Q: What does PET-OMat-S (machine-learned potential) give for SiGe (P-6m2)?
A: The volume per atom is 22.0 Å3/atom.